Simulation summary

The reaction HfCl4 → HfCl3* + Cl* at a full inhibitor layer of 1,2,4-triazole (bound by triazole + OH* → C2H2N3* + H2O; 4.2 per nm²) on amorphous HfO2 with 6.7 OH per nm² (1.19 nm² cell, gas at 10 Pa) was studied in transition-state theory on ωB97M-V//r2SCAN+rVV10 (remark: not checked against measurements; one patch of a glass that a learned potential made; the product can fall back, so it assumes a further step that takes 1 s; with estimated vibrations), where its log10 of the site-normalised net rate (s⁻¹) at 150 °C, parallel reactions not considered equals -12.2, its log10 of the site-normalised net rate (s⁻¹) at 250 °C, parallel reactions not considered equals -8.8 and its log10 of the site-normalised net rate (s⁻¹) at 350 °C, parallel reactions not considered equals -9.1.
The reaction HfCl4 → HfCl3* + Cl* at a full inhibitor layer of acetone (bound by acetone → C3H5O* + ½ H2; 4.4 per nm²), less one molecule per cell, on clean Ru(0001) (1.57 nm² supercell) was studied in rev-vdW-DF2//r2SCAN+rVV10 (remark: not checked against measurements; from a constrained structure, not a true saddle; the inhibitors move aside, over an unknown barrier), where its energy of the transition state with respect to the separated reactants equals -1.17 eV and its E$_{TS}$(inhibited) − E$_{TS}$(uninhibited), each at its best site equals 1.15 eV.
Within transition-state theory on optB88-vdW//r2SCAN+rVV10, the reaction C4H9S* → C4H9* + S* at a full inhibitor layer of butanethiol (bound by BuSH → C4H9S* + ½ H2; 6.5 per nm²) on bare NiAl(110) slab (0.92 nm² supercell) (remark: r2SCAN+rVV10 missed its lab check on layers' densities and losses; with estimated vibrations) is found to have an Arrhenius activation energy for the forward reaction (250 °C) of 0.92 eV, a base-10 logarithm of the forward rate constant in s⁻¹ at 250 °C of 4.2 and a log10 of the one-way (forward) rate per site in s⁻¹ at 250 °C, with no reverse reaction of 4.2.
The reaction C4H12NOSi* + H* → C4H13NOSi at a full inhibitor layer of bis(dimethylamino)dimethylsilane (bound by SiMe2(NMe2)2 + H* → SiC4H12N* + C2H7N; 2.0 per nm²) on a-MoO$_3$ with 4.1 OH/nm² (Mo native oxide model) (1.46 nm² supercell) was studied in r2SCAN+rVV10 (remark: this method missed its lab check on layers' densities and losses; one patch of a glass that a learned potential made), where its activation barrier equals 1.64 eV and its E$_{rxn}$, separated final state equals 2.06 eV.
MoCl5 adsorbed on a full inhibitor layer of FC6H4NH2 (bound by FC6H4NH2 → C6H5NF* + ½ H2; 2.6 per nm²), less one molecule per cell, on clean Mo(110) (1.54 nm² surface unit cell, gas-phase pressure of 10 Pa) was studied in transition-state theory on r2SCAN+rVV10 (remark: not checked against measurements; its electronic state is in doubt; with estimated vibrations), where its lg θ$_{eq}$ for molecular adsorption at 400 °C, with no reactions considered equals 0.0.
The reaction RuCp2 → Ru(C5H5)* + C5H5* (RuCp2 = bis(cyclopentadienyl)ruthenium) on clean Ir(111) (1.02 nm² surface unit cell, gas-phase pressure of 10 Pa) was studied in transition-state theory on r2SCAN+rVV10 (remark: this method missed its lab check on sticking probabilities; crowded by its periodic images; from a constrained structure, not a true saddle; the adsorbed molecule has a nearly broken bond; with estimated vibrations), where its log10 of the site-normalised net rate (s⁻¹) at 150 °C, parallel reactions not considered equals -6.1, its log10 of the site-normalised net rate (s⁻¹) at 250 °C, parallel reactions not considered equals -2.4, its log10 of the site-normalised net rate (s⁻¹) at 350 °C, parallel reactions not considered equals 0.1 and its log10 of the site-normalised net rate (s⁻¹) at 450 °C, parallel reactions not considered equals 1.9.
The reaction O-H* + Hf(MeCp)2Me(OMe) → O-Hf(MeCp)2Me* + MeOH (Hf(MeCp)2Me(OMe) = methoxo(methyl)bis(methylcyclopentadienyl)hafnium) on Si(100)-2×1 fully covered by H–Si–Si–OH dimers with the same orientation along the row (1.18 nm² surface unit cell, gas-phase pressure of 10 Pa) was studied in transition-state theory on ωB97M-V//r2SCAN+rVV10 (remark: r2SCAN+rVV10 missed its lab check on sticking probabilities), where its log10 of the site-normalised net rate (s⁻¹) at 150 °C, parallel reactions not considered equals 2.6, its log10 of the site-normalised net rate (s⁻¹) at 250 °C, parallel reactions not considered equals 1.2, its log10 of the site-normalised net rate (s⁻¹) at 350 °C, parallel reactions not considered equals 0.2 and its log10 of the site-normalised net rate (s⁻¹) at 450 °C, parallel reactions not considered equals -0.4.
The reaction [C7H8N]* + Ru(tmm)(CO)3 → [C7H8N]Ru(tmm)(CO)2* + CO (Ru(tmm)(CO)3 = tricarbonyl(trimethylenemethane)ruthenium) at a full inhibitor layer of p-toluidine (bound by toluidine → C7H8N* + ½ H2; 5.6 per nm²), less one molecule per cell, on bare TiN(100) (1.78 nm² cell, gas at 10 Pa) was studied in transition-state theory on r2SCAN+rVV10 (remark: not checked against measurements; from a constrained structure, not a true saddle; its electronic state is in doubt; with estimated vibrations), where its log10 of the prefactor of the reaction from the adsorbed state in s⁻¹ at 250 °C equals 11.3 and its log10 k$_{fwd}$ (k$_{fwd}$ in s⁻¹, adsorbed reactant) at 250 °C equals -77.0.
The reaction Ru(tmm)(CO)3 → C7H5O3Ru* + H* (by C-H scission; Ru(tmm)(CO)3 = tricarbonyl(trimethylenemethane)ruthenium) on clean Cu(111) (0.88 nm² supercell) was studied in optB88-vdW//r2SCAN+rVV10 (remark: r2SCAN+rVV10 missed its lab check on barriers), where its energy of the transition state with respect to the separated reactants equals 0.65 eV and its max ΔE‡ from a minimum on the path equals 1.18 eV.
Within r2SCAN+rVV10, the reaction N-H* + Hf(NMe2)4 → N-Hf(NMe2)3* + HNMe2 (Hf(NMe2)4 = tetrakis(dimethylamido)hafnium) at a full inhibitor layer of octylphosphonic acid (bound by OctPO3H2 + NH2* → PC8H18O3* + NH3; 4.3 per nm²), less one molecule per cell, on amorphous Si$_3$N$_4$ film surface with NH$_2$ and NH site densities of 4.3 and 4.3 nm⁻², respectively (1.16 nm² supercell) (remark: not checked against measurements; from a constrained structure, not a true saddle; its edge-sharing tetrahedra may be unusually reactive; one patch of a glass that a learned potential made; the reference layer relaxed to a lower form; the slab has a lower form) is found to have an energy of the transition state with respect to the separated reactants of 4.42 eV, an activation energy from the adsorbed state of 5.08 eV and an E$_{TS}$(inhibited) − E$_{TS}$(uninhibited), each at its best site of 5.33 eV.
The initial uptake of MoOCl4 with no inhibitor on Mo(110) (clean) vs. a-HfO$_2$ (6.7 F per nm²) (at 10 Pa precursor) was studied in transition-state theory on rev-vdW-DF2//r2SCAN+rVV10 (no better than guessing on published processes) (remark: this method missed its lab check on sticking probabilities; first steps on ideal surfaces, not a film's selectivity; one patch of a glass that a learned potential made; the limits are for a further step that takes 1 s or no time; the slab has a lower form; this approach missed its lab check on selectivity; uptake on Mo(110) may be too high; uptake on fluorinated HfO2 may be too low), where its lower bound of the common logarithm of the ratio of the uptake rate on Mo(110) to that on fluorinated HfO$_2$ at 400 °C equals 3.2, its lower bound of the common logarithm of the ratio of the uptake rate on Mo(110) to that on fluorinated HfO$_2$ at 550 °C equals 3.4, its upper limit of log₁₀ of R(Mo(110))/R(F-passivated HfO$_2$) at T = 400 °C equals 6.2 and its upper limit of log₁₀ of R(Mo(110))/R(F-passivated HfO$_2$) at T = 550 °C equals 8.1.
Within transition-state theory on r2SCAN+rVV10, bis(ethylbenzene)molybdenum adsorbed on amorphous Si$_2$N$_2$O substrate exposing 1.7 NH$_2$, 3.4 OH and 3.4 NH sites per square nanometer (1.18 nm² surface unit cell, gas-phase pressure of 10 Pa) (remark: not checked against measurements; one patch of a glass that a learned potential made; the slab has a lower form) is found to have a lg θ$_{eq}$ for molecular adsorption at 250 °C, with no reactions considered of -5.7.
Bis(ethylcyclopentadienyl)ruthenium adsorbed on a full inhibitor layer of 3-hexyne (bound by hexyne + H* → C6H11*; 2.7 per nm²), less one molecule per cell, on amorphous WO$_3$ with 4.1 OH/nm² (model of the native oxide on W) (1.46 nm² supercell) was studied in transition-state theory on HSE06-D3(BJ)//r2SCAN+rVV10 (remark: not checked against measurements; one patch of a glass that a learned potential made; with estimated vibrations), where its activation energy for molecular desorption from the Arrhenius equation at 250 °C equals 0.91 eV, its log10 of the rate coefficient for molecular desorption in s⁻¹ at 150 °C equals 7.3, its log10 of the rate coefficient for molecular desorption in s⁻¹ at 250 °C equals 9.4 and its log10 of the rate coefficient for molecular desorption in s⁻¹ at 350 °C equals 10.8.
The reaction Ru(EtCp)2 → Ru(EtCp)* + EtCp* (Ru(EtCp)2 = bis(ethylcyclopentadienyl)ruthenium) on bare cubic TaN(100), distorted (1.54 nm² cell, gas at 10 Pa) was studied in transition-state theory on r2SCAN+rVV10 (remark: this method missed its lab check on sticking probabilities; a higher saddle may lie on the way; a structure isn't fully relaxed; the ideal slab's distortion is peculiar to this cell; the saddle may be that of another motion), where its Arrhenius activation energy of the reaction from the adsorbed state at 250 °C equals 0.86 eV, its log10 of the prefactor of the reaction from the adsorbed state in s⁻¹ at 250 °C equals 12.4, its log10 k$_{fwd}$ (k$_{fwd}$ in s⁻¹, adsorbed reactant) at 250 °C equals 4.1, its log10 of the rate constant of the reverse reaction in s⁻¹ at 250 °C equals -10.0 and its log10 of the reactive uptake coefficient at 250 °C equals -2.8.
The reaction C10H23Si* + H2 → C10H24Si + H* at a full inhibitor layer of (dimethylamino)dimethyl(octyl)silane (bound by SiMe2(nOct)(NMe2) + H* → SiC10H23* + C2H7N; 0.7 per nm²) on methylated amorphous SiO$_2$ with 2.8 × 10¹⁴ Si-CH$_3$/cm² and 1.4 × 10¹⁴ OH/cm² (SiOCH model) (1.45 nm² surface unit cell, gas-phase pressure of 10 Pa) was studied in transition-state theory on optB88-vdW//r2SCAN+rVV10 (remark: r2SCAN+rVV10 missed its lab check on layers' densities and losses; crowded by its periodic images; one patch of a glass that a learned potential made; the slab may have a lower form), where its Arrhenius activation energy of the reaction from the adsorbed state at 250 °C equals 2.57 eV, its log10 k$_{fwd}$ (k$_{fwd}$ in s⁻¹, adsorbed reactant) at 250 °C equals -13.8, its log10 of the rate constant of the reverse reaction in s⁻¹ at 250 °C equals -2.6 and its log10 of the reactive uptake coefficient at 250 °C equals -26.3.
The reaction O-[C4H12NSi]* + MoCl5 → O-MoCl4* + [C4H12NSi]Cl at a full inhibitor layer of bis(dimethylamino)dimethylsilane (bound by SiMe2(NMe2)2 + H* → SiC4H12N* + C2H7N; 1.8 per nm²) on non-crystalline Al$_2$O$_3$ with 7.2 surface OH groups per square nanometer (1.11 nm² surface unit cell, gas-phase pressure of 10 Pa) was studied in transition-state theory on rev-vdW-DF2//r2SCAN+rVV10 (remark: not checked against measurements; an unconfirmed saddle; one patch of a glass that a learned potential made; other bonds change too; the slab has a lower form; with estimated vibrations), where its log10 k$_{fwd}$ (k$_{fwd}$ in s⁻¹, adsorbed reactant) at 400 °C equals 3.6.